Calculated properties

crystal; system; method; remark; result
a-SiO2 with 4.1 surface OH sites per nm²; "etch step (*O)Si(OH)3 + H2O(g) → *OH + Si(OH)4(g) (H2O breaking the last Si-O back bond; once the site has reacted with 2 H2O), surface Si with pre-reaction bonds to O of 1.62, 1.63, 1.63 and 1.63 Å, of which the 1.63 Å one breaks, lateral cell area 1.45 nm²"; transition-state theory on r²SCAN+rVV10; "this method missed its lab check on barriers; a higher saddle may lie on the way; one patch of a glass that a learned potential made; one site of one small amorphous model; the surface is metastable, as it has a lower form"; "log₁₀[r(1 Torr, 250 °C)/s⁻¹] for reaction from the gas phase (r per free site) -7.2; log₁₀[r(1 Torr, 600 °C)/s⁻¹] for reaction from the gas phase (r per free site) -3.7; log₁₀[k(25 °C)/s⁻¹] for reaction from the adsorbed complex -13.9; log₁₀[k(250 °C)/s⁻¹] for reaction from the adsorbed complex -2.9; log₁₀[k(600 °C)/s⁻¹] for reaction from the adsorbed complex 2.9"
H-terminated Si(001)-(2×1) with rebonded SB steps; "reaction SiCl4(g) + H* → SiCl3* + HCl(g) (exchange with a surface group; the two bonds swap partners) at a surface Si atom that is rebonded to a step, 4.73 nm² surface cell"; transition-state theory on ωB97M-V//r²SCAN+rVV10; "not checked against measurements; a lower path may exist"; "log10 of the gas-surface reaction rate in s⁻¹ per free site at a reactant gas pressure of 1 Torr and 400 °C -10.6; log10 of the gas-surface reaction rate in s⁻¹ per free site at a reactant gas pressure of 1 Torr and 600 °C -7.5; log10 of the gas-surface reaction rate in s⁻¹ per free site at a reactant gas pressure of 1 Torr and 800 °C -5.5; log10 of the gas-surface reaction rate in s⁻¹ per free site at a reactant gas pressure of 1 Torr and 1000 °C -4.1; lg(k/s⁻¹), adsorbed state → TS, at 400 °C -3.0; lg(k/s⁻¹), adsorbed state → TS, at 600 °C 0.7"